Within a mean-field microkinetic model on rev-vdW-DF2 (worse than guessing on published processes), thermal ALD of Ir on Ir(111) from Ir(CH2CHCH2)3, then CH3CH(CH3)OH (doses: 10 Pa for 2 s then 100 Pa for 10 s, with 5 s purges) (remark: this model missed its lab check; the precursor already loosens a ligand as it lands; the model has no sink for the precursor's carbon, so any that stays limits growth; no growth of Ir, with solid C favoured; that may be false, as this functional puts deposition too far uphill) is found to have a net Ir growth per cycle (200 °C) of 0.019 atoms/nm².